formula, case, theory, remark, log10 of the forward rate constant in s⁻¹ (200 °C), log10 of the forward rate constant in s⁻¹ (300 °C), log10 of the forward rate constant in s⁻¹ (400 °C)
reaction Ir(C2H4)2(Cp)* → Ir(C2H4)2* + (Cp)* on Ir(211) precovered with 7.7 NH per nm², in-plane cell area 1.82 nm², harmonic transition-state theory on optB88-vdW//rev-vdW-DF2, "the same calculation in rev-vdW-DF2 missed its lab check on clean surfaces' barriers; an adsorbate's ring lies on the surface, and has nearly left its metal; may be too fast, as any rise to the separated fragments isn't counted", 11.4, 11.7, 12.0
*MoO₂I₂ → *MoO₂I + *I on Mo(321) predosed with aluminum to 5.4 atoms nm⁻², in-plane cell area 1.11 nm², harmonic transition-state theory on r2SCAN+rVV10//rev-vdW-DF2, "the same calculation in rev-vdW-DF2 missed its lab check on clean surfaces' barriers; it may split as it lands; may be too fast, as any rise to the separated fragments isn't counted", 10.1, 10.5, 10.9
the reaction HCOOH* → COOH* + H* on Rh(211) precovered with 2.8 CH2CHCH2 per nm², 1.07 nm² cell, harmonic transition-state theory on RPBE//rev-vdW-DF2, "the layer rearranges into a higher form than its reference, and a lower one may exist; the reactant is unbound in this method, so this means little", 8.7, 9.4, 9.8
"decomposition of adsorbed Ru(cyclo[CCHCHCHCHCH])(1,3-cyclohexadiene) to adsorbed Ru(1,3-cyclohexadiene) and adsorbed cyclo[CCHCHCHCHCH] on the (101̄5) surface of ruthenium", "chd: 1,3-cyclohexadiene", harmonic transition-state theory on optB88-vdW//rev-vdW-DF2, "the same calculation in rev-vdW-DF2 missed its lab check on barriers; an adsorbate's ring lies on the surface, and has nearly left its metal", -1.3, 1.2, 2.9